PuNiAs in P63/mmc
functional: r2SCAN meta-GGA
resistivity times mean free path along worst axis: 58.2 ×10⁻¹⁶ Ω m²
spin polarisation of current: 46 %

PdPtZn3Sn2 in P63/mmc, no. 194
functional: r2SCAN meta-GGA
nearest neighbours (Pt–Zn): 2.50 Å
nearest neighbours (Zn–Zn): 2.54 Å
nearest neighbours (Pd–Zn): 2.63 Å
nearest neighbours (Pd–Sn): 2.75 Å

La6Pd2In in Immm, no. 71
functional: r2SCAN meta-GGA
mean Bader basin volume (La): 30.4 Å³
mean Bader basin volume (Pd): 30.0 Å³
mean Bader basin volume (In): 42.3 Å³

HfPt2Ga2 in Pmmn, no. 59
functional: r2SCAN meta-GGA
states at the Fermi level: 0.42 per eV per atom

LaTaGe3 in P63/mmc
functional: r2SCAN meta-GGA
reflectance (450 nm): 51 %
reflectance (550 nm): 53 %
reflectance (633 nm): 53 %
reflectance (650 nm): 53 %

C9H13NO3 in P21
functional: r2SCAN+rVV10 shifted to the HSE06 gap
refractive index at 589 nm (along b): 1.63
refractive index at 589 nm (along a): 1.72
refractive index at 589 nm (perpendicular to the ab plane): 1.87

SrGaTeO5 in C2/c, no. 15
functional: r2SCAN meta-GGA
quadrupole coupling size (Ga): 12.2 MHz
highest NQR line (Ga): 6.14 MHz
field gradient Vzz (Te): -3.60 ×10²¹ V/m²
field gradient's asymmetry (Te): 0.87

Rb3K5Cl8 in R-3m
functional: r2SCAN+rVV10
volume: 32.1 Å³/atom

MgB12C2 in Imma
functional: r2SCAN meta-GGA
electron mass (along b): 0.33 m_e
electron mass (along a): 0.80 m_e
electron mass (along c): 0.94 m_e

RhPS4 in P-1, no. 2
functional: r2SCAN+rVV10
field gradient Vzz (Rh): -4.00 ×10²¹ V/m²
field gradient's asymmetry (Rh): 0.22
field gradient Vzz (P): -3.79 ×10²¹ V/m²
field gradient's asymmetry (P): 0.34

TaNiPd2 in I4/mmm, no. 139
functional: r2SCAN meta-GGA
resistivity times mean free path along worst axis: 15.7 ×10⁻¹⁶ Ω m²

Tl4Br3F2 in C2/m, no. 12
functional: r2SCAN+rVV10
electrons per atom (filled shells, F 2p): 5.6
band centre from the Fermi level (filled shells, F 2p): -3.41 eV

Ba(ClO3)2 in Fdd2, no. 43
functional: r2SCAN meta-GGA
elastic constant (C11): 48.6 GPa
elastic constant (C12): 22.2 GPa
elastic constant (C13): 24.6 GPa
elastic constant (C22): 61.9 GPa
elastic constant (C23): 26.0 GPa
elastic constant (C33): 37.7 GPa

BaSi(PO4)2 in C2/m
functional: r2SCAN meta-GGA
electrons per atom (filled shells, O 2p): 5.1
band centre from the valence band top (filled shells, O 2p): -3.06 eV

LaCrO3 in Pnma, no. 62
functional: HSE06 hybrid DFT
calculated least direct gap: 4.43 eV
measured: band gap 3.21 eV (powder)

Ba3YFe2O9 in P-3m1, no. 164
functional: r2SCAN+U
calculated band gap: 0.00 eV

VCoRuAl in F-43m, no. 216
functional: r2SCAN meta-GGA
elastic constant (C11): 312 GPa
elastic constant (C12): 173 GPa
elastic constant (C44): 134 GPa

Sn3Sb4 in P-43m, no. 215
functional: r2SCAN+rVV10
electrons per atom (filled shells, Sn 5s): 1.4
band centre from the valence band top (filled shells, Sn 5s): -7.53 eV
electrons per atom (filled shells, Sn 5p): 2.5
band centre from the valence band top (filled shells, Sn 5p): -3.24 eV
electrons per atom (filled shells, Sb 5s): 1.7
band centre from the valence band top (filled shells, Sb 5s): -8.87 eV

ScPd6Zn3 in P21/m, no. 11
functional: r2SCAN meta-GGA
mean Bader basin volume (Sc): 10.2 Å³
mean Bader basin volume (Pd): 17.3 Å³
mean Bader basin volume (Zn): 11.3 Å³

Mo2Si4O7(PO4)4 in P-1, no. 2
functional: HSE06 hybrid DFT
calculated band gap: 3.38 eV

MgNb2Ir2 in P4/mbm, no. 127
functional: r2SCAN meta-GGA
formation energy: -0.46 eV/atom

Mo2B3 in Cmcm, no. 63
functional: r2SCAN meta-GGA
bulk modulus: 319 GPa

Ba2Ir3PdSb4 in P-4m2, no. 115
functional: r2SCAN meta-GGA
electrons per atom (filled shells, Sb 5s): 1.6
band centre from the Fermi level (filled shells, Sb 5s): -9.94 eV
electrons per atom (filled shells, Sb 5p): 3.6
band centre from the Fermi level (filled shells, Sb 5p): -3.67 eV

CuC10N4H4S4Cl2 in P-1, no. 2
functional: r2SCAN+rVV10
electron density of states mass: 14 m_e
effective density of conduction states at 300 K: 1.3e+21 per cm³
distance to the next conduction band of its spin: 0.98 eV
hole mass: 8.9 m_e
hole density of states mass: 8.0 m_e
effective density of valence states at 300 K: 5.7e+20 per cm³